AM05 run on Mg3Te4Zn [#215], under biaxial strain of +4.5% in the (111) plane finished: volume = 34 Å³ per atom
LDA run on GeSi3C3Sn [R3m] finished: volume = 14 Å³ per atom